{"compound": "BN", "space_group": "#216", "system": "magnesium–magnesium complex (MgB–MgB), charge -1, spin 1/2, about C2v symmetry, nucleus: B with 4 N at 1.51 to 1.58 Å, 2.95 Å from the atom with the most spin, mean of 4 alike", "method": "PBEsol on HSE06 geometries", "¹¹B isotropic HFCC [MHz]": -4.03, "¹¹B anisotropic hyperfine constant b (A∥ = a + 2b) [MHz]": 0.53, "¹¹B quadrupolar coupling constant C_Q [MHz]": -0.45, "net spin within the atom's Voronoi cell [electrons]": -0.002}
{"compound": "GaN (gallium nitride)", "system": "boron–calcium complex (BGa–CaGa), charge 0, spin 1/2, about Cs symmetry, nucleus: B with 3 N at 1.45 to 1.54 Å, part of the defect, 2.9 Å from the atom with the most spin", "method": "r2SCAN on HSE06 geometries", "remark": "in a test radical the isotropic part was over 25% off the all-electron value", "¹¹B isotropic HFCC [MHz]": -0.32, "¹¹B anisotropic hyperfine constant b (A∥ = a + 2b) [MHz]": 0.48}